Simulation summary

B2NP (P-4m2), (100) surface, 13.0 Å thin film / PBEsol+D3(BJ) / CBM depth below vacuum: 4.7 eV
GaAl2PSb2 (Imm2), (100) surface, 10.5 Å thin film / MS1 / CBM depth below vacuum: 4.2 eV
Ca2ZnNAs (P21/m), (010) surface, 7.6 Å film / r2SCAN / CBM depth below vacuum: 2.5 eV
cubic Cs2HfBr6, (111) surface, 18.7 Å thin film / r2SCAN / CBM depth below vacuum: 2.8 eV